Computed values

Task: estimate the BEEF-vdW result for Eu2Ag2Al (Immm).
Answer: volume 26.4 Å³/atom

Task: estimate the GGA-PBEsol result for HfCu4Au (F-43m).
Answer: density of states within about 0.2 eV of the Fermi level 0.526 states/eV per atom, shear modulus (Hill average) 78.64 GPa, Young's modulus (Hill average) 205.6 GPa, elastic constant C11 271.4 GPa, elastic constant C12 130.8 GPa and elastic constant C44 84.77 GPa

Q: What does r²SCAN give for Ba2SrMg (F-43m)?
A: The Drude plasma energy (mean over directions) is 1.857 eV and the resistivity times mean free path, ρλ (mean over directions) is 49.68 10⁻¹⁶ Ω m².

Task: estimate the LAK result for PtNi3Al4 (Im-3m).
Answer: volume 12.8 Å³/atom

Q: What does EV93 give for CaN6 (Fddd)?
A: The theoretical band gap is 3.85 eV.

Q: What does LDA give for MgZnPb2Br8 (C2/m) (-3% strain applied along the [010] axis)?
A: The theoretical band gap is 2.34 eV.

Task: estimate the r²SCAN result for B2PBi (R3m) (remark: doubtful: the gap is so narrow that the bands may be crossed or inverted).
Answer: theoretical smallest direct gap 0.769 eV

Q: What does GGA-PBEsol give for Pb4Cd2SeS3Te2 (Cm)?
A: The formation energy is -0.45 eV/atom.

Task: estimate the r²SCAN result for Cd2Zn2STe3 (Pmm2).
Answer: hole mass (harmonic mean over directions) 0.245 m_e

Task: estimate the MACE-MPA-0 (machine-learned potential) result for TaW4N5 (Amm2).
Answer: formation energy -0.41 eV/atom

Q: What does evGW@r²SCAN give for InGa2Al2P5 (Cm)?
A: The theoretical smallest direct gap is 2.419 eV.

Task: estimate the r²SCAN result for Nb2TiMo (F-43m).
Answer: density 8.086 g/cm³, mean distance to the nearest neighbour 2.801 Å, lattice constant a 6.469 Å and mean distance from the Ti site to its 8 nearest neighbours 2.801 Å